Calculated properties

| Formula | Symmetry | Functional | Result |
|---|---|---|---|
| Mg14AgIn | P4/mmm | Meep, on r2SCAN | wire-grid extinction ratio at 365 nm 20.8 dB; wire-grid transmittance at 365 nm 82 % |
| beta-tin | I4_1/amd | DFT-r2SCAN | depth of absorption at 30.4 nm by TDDFT 33.5 nm; depth of absorption at 58.4 nm by TDDFT 165.8 nm; reflectance at 30.4 nm by TDDFT 0.14 %; reflectance at 58.4 nm by TDDFT 0.10 % |
| ZrSeS2 | P21/m | HSE06 with spin-orbit coupling where it matters, at 300 K | density-of-states mass of the holes in HSE06 0.91 mₑ |
| Ca5Ta4O15 | P-3c1 | r2SCANh, of the electrons alone, at long wavelengths | birefringence 0.075; refractive index 2.015 |